According to DD-r²SCANH with spin-orbit coupling, CaGe3Se4 [Pm] has a smallest vertical gap relative to the band gap E_g, both from DD-r2SCANH of 0.01 eV.

According to DD-r²SCANH with spin-orbit coupling, antifluorite Mg2Ge [Fm-3m] has a smallest vertical gap relative to the band gap E_g, both from DD-r2SCANH of 1.27 eV.

According to DD-r²SCANH with spin-orbit coupling, Ca3SnTe4 [R-3m] has a smallest vertical gap relative to the band gap E_g, both from DD-r2SCANH of 0.00 eV.

According to DD-r²SCANH with spin-orbit coupling, hexagonal perovskite BaNiO3 has a smallest vertical gap relative to the band gap E_g, both from DD-r2SCANH of 0.00 eV.

According to DD-r²SCANH with spin-orbit coupling, BaY2ZnO5 [I4/mcm] has a smallest vertical gap relative to the band gap E_g, both from DD-r2SCANH of 0.04 eV.

According to DD-r²SCANH, Na2Ca2Si5O13 [P-1] has a smallest vertical gap relative to the band gap E_g, both from DD-r2SCANH of 0.00 eV.

At the DD-r²SCANH with spin-orbit coupling level, 2H-CuAlO2 shows a smallest vertical gap relative to the band gap E_g, both from DD-r2SCANH of 0.44 eV.

According to DD-r²SCANH with spin-orbit coupling, Na3HfNbSi3O12 [Cc] has a smallest vertical gap relative to the band gap E_g, both from DD-r2SCANH of 0.01 eV.